crystal & case & functional & remark & ΔE_B(Ga 2p3/2) relative to the substrate line [eV] \\
\hline
amorphous InGaZnO4 surface at a coverage of 6.9 OH per nm² & surface Ga atom (bonded to 4 O; 1.6 Å below the adsorbate-free surface's top heavy atom) beside the adsorbed product of the step O-ZnEt* + H2O → O-Zn(OH)* + C2H6 (earlier: ZnEt2 binds at O-H and loses Et as C2H6), θ = 0.86 nm⁻² & PBEsol ΔSCF on r2SCAN+rVV10 geometries & its lab check passed, but had no case like this; one small patch, and a learned potential made the glass; the surface is metastable, as it has a lower form; the product may have lower forms & 0.54 \\